hexagonal HfN [P63/mmc, #194], -0.5% biaxial strain parallel to (0001) / GGA-PBEsol / density of states at the Fermi level 0.278 states/eV per atom / energy difference ΔE with respect to the unstrained lattice 1.385 meV atom⁻¹ / direction-averaged in-plane stress σip (positive for tension) -3.307 GPa
tridymite-type AlPO4 [P63mc, #186] / GGA-PBE / computed direct band gap 5.311 eV
orthorhombic Co2Si, ferromagnetically ordered / LDA / DOS within ~0.4 eV of EF 1.000 states/eV per atom / spin polarization near the Fermi level -14.31 % / maximum local spin moment 0.470 Bohr magnetons
PtNi3Al4 [R3] / PW91 / V/N 13.1 Å³ per atom
zinc-blende GaP / GGA-PBE / bulk modulus B 77 GPa [observed: bulk modulus = 90 GPa (zincblende, 300 K)]
cubic LiLu4InS8 [F-43m, #216] / PET-OMat-S (machine-learned potential) / ΔHf -1.75 eV/atom
rhombohedral Ca4PdO6 [R-3c, #167], -1.2% biaxial strain parallel to (0001) / r²SCAN / strain perpendicular to the (0001) plane 0.737 %
monoclinic BaHg2Si2Se7 [Pc, #7], +3% biaxial strain parallel to (001) / GGA-PBE / mh* (harmonic average over directions) 1.077 m_0